First-principles data

According to DFT-HSE06, the P-Mn pair (P(N)–Mn(Ga)) in α-gallium(III) nitride (q = 0, S = 2, approx. C3v) has a net spin magnetization summed over all Ga sites of 0.09 electrons, a net spin magnetization summed over all Mn sites of 3.92 electrons, a net spin magnetization summed over all N sites of 0.17 electrons and a net spin magnetization summed over all P sites of -0.19 electrons.